DFT results

We ran r²SCAN+rVV10 on the reaction OH* + MeSO3H → O3SMe* + H2O (surface group's replacement) on amorphous SiO2 with 4.1 OH/nm² (1.45 nm² cell) (remark: one patch of a glass that a learned potential made) and found that its length of the new Si-O bond in the product is 1.66 Å.

We ran rev-vdW-DF2 with HSE06 band edges on zinc-site silicon in GaInZnO4 [No. 160] (with the pure elements as reservoirs) (remark: not checked against measurements) and found that its formation energy with Fermi level in mid gap is -5.06 eV and its most stable charge with Fermi level in mid gap is 2 e.